Calculated properties

Compound	Symmetry	Method	Result
YWO4Br	No. 12	r²SCAN + SOC	spin splitting ΔEVB 0.00 meV; linear-in-k valence-band spin-splitting parameter 0.00 eV Å; conduction band spin-splitting energy 0.00 meV; k-linear conduction-band spin-splitting coefficient 0.00 eV Å
C7H3N3O4	No. 60	r²SCAN + SOC	spin splitting ΔEVB 0.00 meV; linear-in-k valence-band spin-splitting parameter 0.00 eV Å; conduction band spin-splitting energy 0.00 meV; k-linear conduction-band spin-splitting coefficient 0.00 eV Å
Th2TiN4	Cmce	r²SCAN + SOC	spin splitting ΔEVB 0.00 meV; linear-in-k valence-band spin-splitting parameter 0.00 eV Å; conduction band spin-splitting energy 0.00 meV; k-linear conduction-band spin-splitting coefficient 0.00 eV Å
Rb2GaBS4	Fddd	r²SCAN + SOC	spin splitting ΔEVB 0.00 meV; linear-in-k valence-band spin-splitting parameter 0.00 eV Å; conduction band spin-splitting energy 0.00 meV; k-linear conduction-band spin-splitting coefficient 0.00 eV Å
Tl3Sc(AsO4)2	P-3m1	r²SCAN + SOC	spin splitting ΔEVB 0.00 meV; linear-in-k valence-band spin-splitting parameter 0.00 eV Å; conduction band spin-splitting energy 0.00 meV; k-linear conduction-band spin-splitting coefficient 0.00 eV Å
MgHfN2	Pnma	r²SCAN + SOC	spin splitting ΔEVB 0.00 meV; linear-in-k valence-band spin-splitting parameter 0.00 eV Å; conduction band spin-splitting energy 0.00 meV; k-linear conduction-band spin-splitting coefficient 0.00 eV Å
C11H16O2	P21	r²SCAN + SOC	spin splitting ΔEVB 0.00 meV; conduction band spin-splitting energy 0.00 meV
Sr3PdGa10O20	C2/m	r²SCAN + SOC	spin splitting ΔEVB 0.00 meV; linear-in-k valence-band spin-splitting parameter 0.00 eV Å; conduction band spin-splitting energy 0.00 meV; k-linear conduction-band spin-splitting coefficient 0.00 eV Å
LiCaN	No. 62	r²SCAN + SOC	spin splitting ΔEVB 0.00 meV; linear-in-k valence-band spin-splitting parameter 0.00 eV Å; conduction band spin-splitting energy 0.00 meV; k-linear conduction-band spin-splitting coefficient 0.00 eV Å
Rb3KTl2F6	No. 12	r²SCAN + SOC	spin splitting ΔEVB 0.00 meV; linear-in-k valence-band spin-splitting parameter 0.00 eV Å; conduction band spin-splitting energy 0.00 meV; k-linear conduction-band spin-splitting coefficient 0.00 eV Å
TlSeO3	No. 14	r²SCAN + SOC	spin splitting ΔEVB 0.00 meV; linear-in-k valence-band spin-splitting parameter 0.00 eV Å; conduction band spin-splitting energy 0.00 meV; k-linear conduction-band spin-splitting coefficient 0.00 eV Å
BaAg2SnSe2S2	No. 5	r²SCAN + SOC	spin splitting ΔEVB 0.00 meV; conduction band spin-splitting energy 0.00 meV; k-linear conduction-band spin-splitting coefficient 0.17 eV Å
C13H18BrNO	No. 4	r²SCAN + SOC	spin splitting ΔEVB 2 meV; conduction band spin-splitting energy 0.00 meV
C16H10O5	No. 7	r²SCAN + SOC	spin splitting ΔEVB 0.00 meV; conduction band spin-splitting energy 0.00 meV
LaBiCl6	No. 12	r²SCAN + SOC	spin splitting ΔEVB 0.00 meV; linear-in-k valence-band spin-splitting parameter 0.00 eV Å; conduction band spin-splitting energy 0.00 meV; k-linear conduction-band spin-splitting coefficient 0.00 eV Å
Tl3BS4	No. 5	r²SCAN + SOC	spin splitting ΔEVB 63 meV; conduction band spin-splitting energy 220 meV; k-linear conduction-band spin-splitting coefficient 1.2 eV Å
RbCd(CO3)F	No. 188	r²SCAN + SOC	spin splitting ΔEVB 0.00 meV; conduction band spin-splitting energy 0.00 meV
RbLi2H3	No. 139	r²SCAN + SOC	spin splitting ΔEVB 0.00 meV; linear-in-k valence-band spin-splitting parameter 0.00 eV Å; conduction band spin-splitting energy 0.00 meV; k-linear conduction-band spin-splitting coefficient 0.00 eV Å
RbMgScSe3	P21/m	r²SCAN + SOC	spin splitting ΔEVB 0.00 meV; linear-in-k valence-band spin-splitting parameter 0.00 eV Å; conduction band spin-splitting energy 0.00 meV; k-linear conduction-band spin-splitting coefficient 0.00 eV Å
K2SrP2O7	No. 14	r²SCAN + SOC	spin splitting ΔEVB 0.00 meV; linear-in-k valence-band spin-splitting parameter 0.00 eV Å; conduction band spin-splitting energy 0.00 meV; k-linear conduction-band spin-splitting coefficient 0.00 eV Å
MgHgS2	No. 26	r²SCAN + SOC	spin splitting ΔEVB 7 meV; linear-in-k valence-band spin-splitting parameter 0.32 eV Å; conduction band spin-splitting energy 0.00 meV
BaAu2O4	No. 88	r²SCAN + SOC	spin splitting ΔEVB 0.00 meV; linear-in-k valence-band spin-splitting parameter 0.00 eV Å; conduction band spin-splitting energy 0.00 meV; k-linear conduction-band spin-splitting coefficient 0.00 eV Å
Li4PbPtO6	No. 5	r²SCAN + SOC	spin splitting ΔEVB 81 meV; conduction band spin-splitting energy 0.00 meV; k-linear conduction-band spin-splitting coefficient 0.09 eV Å
Ag2ZnP2S6	No. 15	r²SCAN + SOC	spin splitting ΔEVB 0.00 meV; linear-in-k valence-band spin-splitting parameter 0.00 eV Å; conduction band spin-splitting energy 0.00 meV; k-linear conduction-band spin-splitting coefficient 0.00 eV Å
Rb2BiNpO6	Fm-3m	r²SCAN + SOC	spin splitting ΔEVB 0.00 meV; linear-in-k valence-band spin-splitting parameter 0.00 eV Å; conduction band spin-splitting energy 0.00 meV; k-linear conduction-band spin-splitting coefficient 0.00 eV Å
calcium titanate	No. 99	r²SCAN + SOC	spin splitting ΔEVB 0.00 meV; conduction band spin-splitting energy 0.00 meV
Cu2Cd3P10	R3m	r²SCAN + SOC	spin splitting ΔEVB 23 meV; conduction band spin-splitting energy 0.00 meV; k-linear conduction-band spin-splitting coefficient 0.06 eV Å
Zn2AsCl	No. 122	r²SCAN + SOC	spin splitting ΔEVB 28 meV; conduction band spin-splitting energy 0.00 meV
Ag3SbCl8	No. 21	r²SCAN + SOC	spin splitting ΔEVB 0.00 meV; conduction band spin-splitting energy 0.00 meV
CsAg2InBr6	No. 146	r²SCAN + SOC	spin splitting ΔEVB 54 meV; conduction band spin-splitting energy 0.00 meV
Na3Ac2(BO3)3	No. 38	r²SCAN + SOC	spin splitting ΔEVB 11 meV; linear-in-k valence-band spin-splitting parameter 0.14 eV Å; conduction band spin-splitting energy 0.00 meV
BaAgCuS2	No. 67	r²SCAN + SOC	spin splitting ΔEVB 0.00 meV; linear-in-k valence-band spin-splitting parameter 0.00 eV Å; conduction band spin-splitting energy 0.00 meV; k-linear conduction-band spin-splitting coefficient 0.00 eV Å